Calculated properties

Task: estimate the HISS result for an O vacancy near the interface of amorphous SiO2 on β-Ga2O3(-201) (0.9 Å into the β-Ga2O3 from interface 2, at a site bonded to 3 Ga) (remark: one site in one model; not converged with the cell's size; the same calculation in HSE06 missed its lab check).
Answer: effective correlation energy U_eff at charge state +1 -1.06 eV

Task: estimate the TASK result for a near-interface V_Ga at the Al$_{2}$O$_{3}$/In$_{0.5}$Ga$_{0.5}$As(001) interface, As-terminated (8.4 Å toward the In$_{0.5}$Ga$_{0.5}$As interior from interface 2, at the lower, As-terminated (001) face of In$_{0.5}$Ga$_{0.5}$As against Al$_{2}$O$_{3}$, 4 As neighbour shell) (remark: one site in one model; the defect moves or rebonds away from this site; the same calculation in HSE06 missed its lab check).
Answer: effective correlation energy U_eff at charge state -1 -0.40 eV

Task: estimate the DD-PBE0 result for O interstitial in 3:2:1 (In:Ga:Zn) amorphous In-Ga-Zn oxide (site hosting a peroxide (O–O) dimer at q = 0, O neighbours In at 2.11, 2.34, 2.56 Å and O neighbours In at 2.17, 2.26, 2.31 Å) (remark: a learned potential made the glass; not checked against measurements, and a related check on crystals missed; a single hole may be bound too weakly; one site in one model; a lower form exists; includes a lasting rearrangement of the glass).
Answer: effective U of the defect -0.49 eV

Q: What does HSE06 hybrid DFT give for interstitial O in amorphous In-Ga-Zn oxide (In:Ga:Zn = 2:3:1) (at a site where it rests at charge 0 as a peroxide ion, with O bonded to Ga at 2.09 Å, In at 2.26 Å, In at 2.42 Å, and O bonded to In at 2.18 Å, In at 2.28 Å) (remark: a learned potential made the glass; not checked against measurements, and a related check on crystals missed; a single hole may be bound too weakly; one site in one model; includes a lasting rearrangement of the glass; a lower form of another sort isn't counted)?
A: The effective U of the defect is -0.96 eV.